DFT (PBEsol) predicts that rhombohedral GaIn3O6 (space group R3, No. 146) has an electron effective mass of 0.16 electron masses.